First-principles data

Crystal, System, Theory, Mean length of the stretching bonds [Å]
α-cristobalite SiO2(101) with 4.9 single silanols per nm², "band of the O-H stretch of OH bonded to Hf (the 3rd highest in wavenumber of 3 such; one mode per cell) at the reacting site before the step Hf-O-H* + GaMe3 → Hf-O-GaMe2* + CH4 (earlier: HfCl4 binds at O-H and loses Cl as HCl, then H2O replaces the grafted group's Cl with OH, releasing HCl (three times)), 1.6 nm² cell", DFT (PBEsol), 0.973